First-principles data

HfNiRhPt (Pmmm, No. 47) / r2SCAN / magnetic moment: 0.2 μB per atom
C<sub>7</sub>H<sub>11</sub>Cl<sub>3</sub>O (P-1, No. 2) / HSE06 / calculated least direct gap: 5.02 eV / calculated band gap with spin-orbit coupling: 4.99 eV
SrFeCuAs<sub>2</sub> (I-4m2, No. 119) / r2SCAN / magnetic moment: 0.0 μB per atom
PdCu5Al2 (Pbam) / r2SCAN / absorption of a small sphere in water (400 to 700 nm): 26 μm²/μm³ / absorption of a small sphere in water (700 to 1350 nm): 1.9 μm²/μm³
Ag<sub>3</sub>SF<sub>2</sub> (Immm, No. 71) / r2SCAN / volume: 16 Å³ per atom
Ba3La2YTe6 (C2/m) / r2SCAN+rVV10 / electrons per atom (filled shells, Te 5s): 1.7 / band centre from the Fermi level (filled shells, Te 5s): -12.02 eV / electrons per atom (filled shells, Te 5p): 4.9 / band centre from the Fermi level (filled shells, Te 5p): -3.75 eV
V<sub>2</sub>MnCo<sub>9</sub> (P4/mmm, No. 123) / r2SCAN / interband ε2 (0.5 eV): 71 / interband ε2 (0.75 eV): 63 / interband ε2 (1 eV): 57 / interband ε2 (1.25 eV): 57 / interband ε2 (1.5 eV): 44 / interband ε2 (2 eV): 31
Ba<sub>2</sub>BiCl (R-3m, No. 166) / r2SCAN+rVV10 / quadrupole coupling size (Bi): 180 MHz / highest NQR line (Bi): 30.0 MHz / field gradient Vzz (Cl): -3.13 ×10²¹ V/m² / field gradient's asymmetry (Cl): 0.00 / quadrupole coupling size (Cl): 6.18 MHz / highest NQR line (Cl): 3.09 MHz
Ca<sub>2</sub>Au<sub>2</sub>Bi (Cmmm, No. 65) / r2SCAN+rVV10 / volume: 25 Å³ per atom
NbVRh<sub>2</sub> (P4/mmm, No. 123) / r2SCAN / nearest neighbours (Nb–Rh): 2.73 Å / nearest neighbours (V–Rh): 2.73 Å
ordered OsAs<sub>1.5</sub>P<sub>0.5</sub> (Pm, No. 6) / r2SCAN / electron density of states mass: 1.6 m_e / effective density of conduction states at 300 K: 4.9e+19 per cm³ / distance to the next conduction band: 0.07 eV / hole mass: 1.2 m_e / hole density of states mass: 2.3 m_e / effective density of valence states at 300 K: 8.8e+19 per cm³
NbMn4Rh (F-43m) / r2SCAN / bulk modulus: 98 GPa